{"formula": "Sr(111) deposited on baddeleyite-type ZrO2(−111)", "xc": "r²SCAN+rVV10 with HSE06 band edges", "n-type Schottky barrier [eV]": 0.68}
{"formula": "Cr3Ga on β-Ga2O3(100)", "xc": "r²SCAN with HSE06 band edges", "remark": "this method failed its lab check", "n-type Schottky barrier [eV]": 0.41, "p-type Schottky barrier [eV]": 3.78}